First-principles data

## KLuS2 in R-3m
DFT-LDA results
electron band mass: 0.46 m_e